First-principles data

gaseous RuOBr3, name: tribromooxoruthenium by ωB97M-V//ωB97X-D3(BJ) → Br 4p share of the orbital emptied by vertical ionization 48 %, Ru 4d share of the orbital emptied by vertical ionization 47 %, O 2p share of the orbital emptied by vertical ionization 4 %, root-mean-square radius of the orbital emptied by vertical ionization 1.9 Å
gaseous GeHBr, name: bromogermylene by ωB97M-V//ωB97X-D3(BJ) → Br 4p share of the orbital emptied by vertical ionization 35 %, Ge 4p share of the orbital emptied by vertical ionization 30 %, H 1s share of the orbital emptied by vertical ionization 17 %, Ge 4s share of the orbital emptied by vertical ionization 16 %, root-mean-square radius of the orbital emptied by vertical ionization 1.9 Å